First-principles data

1. Zr3Co3Zn2Hg (Amm2): r2SCAN meta-GGA (remark: doubtful) elastic Debye temperature θD 300.8 K
2. metacinnabar (HgS), Ni-on-Hg substitution (Ni_Hg), 1/16 substitution: HSE06 hybrid DFT (remark: doubtful: the moment doesn't fit the electron count, so bands are partly filled on this k-mesh) computed ε(lowest unoccupied) − ε(highest occupied) 0.000 eV, total spin moment per cell 2.248 Bohr magnetons, maximum local spin moment 1.454 Bohr magnetons
3. BeZn3Te4 (P-4m2), Cl-on-Te substitution (Cl_Te) (next to 2 Be and 2 Zn), 1/16 substitution: r2SCAN meta-GGA ΔE_sub 1.21 eV
4. Pd3Te4 (I41/amd): r2SCAN+rVV10 electronic density of states near the Fermi level (within about 0.4 eV) 0.526 states/eV per atom
5. L12 Ni3Ge (Pm-3m): WC (remark: doubtful: it includes the strain energy of another functional's geometry) formation energy -0.31 eV atom⁻¹; vs experiment: formation enthalpy = -117 kJ/mol
6. CuV2F12, O-on-F substitution (O_F) (site 6 of 6) in a sheet, 2.08% O-doped: LDA+U total spin moment per cell 5 Bohr magnetons, maximum local spin moment 1.013 Bohr magnetons
7. YNiGe3 (Cmmm), (100) surface, 8.1 Å slab: HSE06 hybrid DFT (remark: doubtful: it includes the strain energy of another functional's geometry) surface formation energy 1.23 J/m^2
8. Cs2AgF5 (P4/mmm), neutral F vacancy (5-fold site), 32-atom cell, from the pure elements: HSE06 hybrid DFT (remark: doubtful: it includes the strain energy of another functional's geometry) formation energy 1.31 eV
9. Zn2HfO4 (Imma), Cd-on-Zn substitution (Cd_Zn) (4-fold site), 1/8 substitution: MACE-MPA-0 (machine-learned potential) ΔE_sub 0.69 eV
10. TiSTe (P2/m): rVV10 lowest optical phonon frequency at Γ (imaginary shown as negative) 75.61 1/cm
11. Ti4RuAlN2 (P-6m2): r2SCAN meta-GGA formation energy -1.24 eV atom⁻¹
12. NbSi (P213), neutral interstitial H (H_i), supercell of 32 atoms: DFT-LDA electronic density of states near the Fermi level (within about 0.4 eV) 0.474 states/eV per atom